| compound | space group | method | result | measured |
|---|---|---|---|---|
| KAu4In4 | I422 | DFT-r2SCAN | density ρ 9.07 g cm⁻³; atomisation energy per atom 2.99 eV atom⁻¹; density of states at the Fermi energy 0.21 per eV per atom | - |
| GaVWO6 | P42nm | DFT-PBE | density ρ 6.92 g cm⁻³; energy relative to competing phases 63 meV/atom; atomisation energy per atom 5.96 eV atom⁻¹; density of states at the Fermi energy 0.37 per eV per atom | - |
| EuSi2 | I41/amd | DFT-r2SCAN | density ρ 5.56 g cm⁻³; energy relative to competing phases -60 meV/atom; atomisation energy per atom 4.41 eV atom⁻¹; density of states at the Fermi energy 0.37 per eV per atom | density = 5.5 g/cm³ (tetragonal, theoretical density) |
| ScZrGe2 | Pmc21 | DFT-r2SCAN | density ρ 6.18 g cm⁻³; energy relative to competing phases 15 meV/atom; atomisation energy per atom 5.24 eV atom⁻¹; density of states at the Fermi energy 0.38 per eV per atom | - |
| YCo4B3C | P21/m | DFT-PBE | density ρ 7.13 g cm⁻³; energy relative to competing phases 57 meV/atom; atomisation energy per atom 6.02 eV atom⁻¹; density of states at the Fermi energy 0.56 per eV per atom | - |
| cubic cesium tribromogermanate | Pm-3m | r2SCAN+rVV10 | density ρ 4.46 g cm⁻³; energy relative to competing phases 10 meV/atom; atomisation energy per atom 3.09 eV atom⁻¹ | - |
| RhTeBr | P3m1 | r2SCAN+rVV10 | density ρ 6.83 g cm⁻³; energy relative to competing phases -33 meV/atom; atomisation energy per atom 3.80 eV atom⁻¹ | - |
| Ti2Ta7Ir11 | P4/mmm | DFT-PBE | density ρ 18.37 g cm⁻³; energy relative to competing phases 40 meV/atom; atomisation energy per atom 8.03 eV atom⁻¹; density of states at the Fermi energy 0.82 per eV per atom | - |